First-principles data

We ran r2SCAN+rVV10 on perovskite SrZrO3 with 1 W substituting for Zr and 1 Sr vacancy per 8 formula units (most favorable arrangement found, P1 symmetry, no external stress) (remark: not checked against measurements) and found that its average length of the bonds to strontium is 2.689 Å, its shortest Sr–ligand distance is 2.464 Å, its effective coordination number (ECoN) of Sr is 8.5, its maximum displacement d_max of Sr from its ideal site is 0.21 Å, its average length of the bonds to zirconium is 2.088 Å and its shortest Zr–ligand distance is 2.041 Å. When a SrTiO3–SrHfO3 perovskite superlattice with (110) orientation (2/2 cation-layer stacking, stress-free Pc structure) is calculated with r2SCAN+rVV10 (remark: not checked against measurements), the average length of the bonds to strontium is 2.713 Å, the shortest Sr–ligand distance is 2.491 Å, the effective coordination number (ECoN) of Sr is 9.5, the maximum displacement d_max of Sr from its ideal site is 0.24 Å, the average length of the bonds to titanium is 1.948 Å and the shortest Ti–ligand distance is 1.845 Å.